Computed values

AuIn8 in I4/mmm / r2SCAN / volume 25 Å³ per atom
tetragonal Al5CoCu3 in #119 / PBEsol / bulk modulus 110 GPa
tetragonal AlAuTa2 (100) in #139, 3.9 Å film / PBEsol / density of states within about 0.2 eV of the Fermi level 1.090 states/eV per atom
orthorhombic ordered W0.5Mo0.5Se0.5Te1.5 in #31, two-dimensional crystal, 2 layers / LDA (remark: doubtful) / hole mass (harmonic mean over directions) 0.585 m_e
Ge4C in C2/m / PBEsol / energy of formation 0.4 eV per atom
monoclinic Cl2PdSe6 in #14, Sb on the Se site (SbSe) (site 1 of 3), 1 in 24 / r²SCAN+rVV10 / lattice constant a 4.279 Å / lattice constant b 8.524 Å / lattice constant c 13.06 Å / mean distance from the doped site to its 2 nearest neighbours 2.624 Å / change in volume per atom 0.634 %
orthorhombic Se in #19, neutral Se vacancy (VSe) (site 1 of 4), 32-atom cell, from the pure elements / PET-MAD-S 1.6+D3(BJ) (machine-learned potential) / defect formation energy 0.1 eV
Cd2HgSSe2 in Cmc21, (010) surface, 11.0 Å film / r2SCAN / surface energy 0.3 J/m²
Rb2HgGeSe4 in I-4, Sr substituting for Rb (8-fold site), 1 in 8 / r2SCAN / substitution energy -0.5 eV
orthorhombic AlZr2 in #63 / r2SCAN / density of states within about 0.4 eV of the Fermi level 0.868 states/eV per atom / shear modulus (Hill average) 58.82 GPa / Young's modulus (Hill average) 149.2 GPa / Poisson's ratio (Hill average) 0.269 / longitudinal speed of sound in a polycrystal 5.742 km/s / transverse speed of sound in a polycrystal 3.230 km/s
V4Al3 in I4/mmm / SevenNet-l3i5 (machine-learned potential) / shear modulus (Hill average) 37.51 GPa / Young's modulus (Hill average) 102.1 GPa / elastic constant C11 160.8 GPa / elastic constant C12 118.3 GPa / elastic constant C13 93.04 GPa / elastic constant C33 174.7 GPa
Al3PAsSb in C2221 / r2SCAN / lattice constant a 5.784 Å / lattice constant b 17.24 Å / lattice constant c 5.771 Å